At the r²SCAN+rVV10 level, MoB$_4$ (Immm) shows a bulk modulus of 290 GPa.

According to r²SCAN+rVV10, PbTb4Te3 (Pm-3m, cubic) has a shear modulus of 37 GPa and a Young's modulus of 94 GPa.